formula, space group, theory, result
Fr₂KAm₂Si₄O₁₄, "Cmmm, orthorhombic", r2SCAN, closest Si–O contact distance 1.61 Å; closest Am–O contact distance 2.11 Å; closest K–O contact distance 2.86 Å; closest Fr–O contact distance 3.25 Å
SrTi₂As₂O, "P4/mmm, tetragonal", r2SCAN, closest Ti–O contact distance 2.01 Å; closest Ti–As contact distance 2.70 Å; closest Sr–As contact distance 3.34 Å
Ni₅Pt₃, "P4/mmm, tetragonal", r2SCAN, first-neighbor distance r(Ni–Ni) 2.44 Å; closest Ni–Pt contact distance 2.62 Å
Cs₄VPo₄, "P4₂/nmc, tetragonal", r²SCAN+rVV10, closest V–Po contact distance 2.66 Å; closest Cs–Po contact distance 3.94 Å
Ba₂Cu₃F₁₀, "C2/m, monoclinic", r2SCAN, closest Cu–F contact distance 1.88 Å; closest Ba–F contact distance 2.67 Å
YGaSe₂, "R3̄m, rhombohedral", r²SCAN+rVV10, closest Y–Se contact distance 2.87 Å; closest Ga–Se contact distance 3.07 Å
Mn3Pd2Te8, C2/m, r²SCAN+rVV10, closest Mn–Te contact distance 2.71 Å; closest Pd–Te contact distance 2.71 Å
ZrTaZn₆, "P4/mmm, tetragonal", r2SCAN, closest Ta–Zn contact distance 2.75 Å; first-neighbor distance r(Zn–Zn) 2.75 Å; closest Zr–Zn contact distance 2.80 Å
Hf₆NbSn₂, "P6̄2m, hexagonal", r2SCAN, closest Hf–Nb contact distance 2.72 Å; closest Hf–Sn contact distance 2.94 Å
RbSb₂(PO₄)(SO₄)₂, "P1̄, triclinic", r2SCAN, closest S–O contact distance 1.45 Å; closest P–O contact distance 1.52 Å; closest Sb–O contact distance 2.02 Å; closest Rb–O contact distance 2.89 Å
K₂Na(CO₃)(HCO₃)·2H₂O, "Pnma, orthorhombic", r²SCAN+rVV10, closest H–O contact distance 0.98 Å; closest C–O contact distance 1.26 Å; closest Na–O contact distance 2.27 Å; closest K–O contact distance 2.68 Å
Y4As3Se, I4/mmm, r2SCAN, closest Y–As contact distance 2.85 Å; closest Y–Se contact distance 2.90 Å